Calculated properties

Formula, Space group, Theory, EPC constant λ at a p-type doping level of 0.1 holes/atom (r2SCAN), "Allen–Dynes log-average phonon frequency (0.1 holes/atom, r2SCAN) [meV]", "Superconducting critical temperature T_c at a hole doping of 0.1 per atom (anisotropic theory, r2SCAN) [K]", r2SCAN-calculated critical temperature for superconductivity at a hole doping level of 0.1 per atom [K]
Ag₂CdSiTeSe₃, Cm, r2SCAN meta-GGA, 0.35, 6.5, 0.1, 0.1
wurtzite-stannite Ag₂HgSnSe₄, -, r2SCAN meta-GGA, 0.52, 4.1, 0.6, 0.5
AgCdInS3, Cm, r2SCAN meta-GGA, 0.18, 8.2, 0.0, 0.0
TbAg₃Te₃, R3̄, r2SCAN meta-GGA, 0.25, 7.3, 0.0, 0.0
Ag₂ZnGeTe₄, I4̄, r2SCAN meta-GGA, 0.38, 6.8, 0.2, 0.2
Cu₂CdGeSe₂S₂, C2, r2SCAN meta-GGA, 0.28, 12.5, 0.0, 0.0
ZnGaPS, R3m, r2SCAN meta-GGA, 0.32, 18.3, 0.2, 0.2
ZnIn₂SnP₄, I4̄2m, r2SCAN meta-GGA, 0.25, 15.6, 0.0, 0.0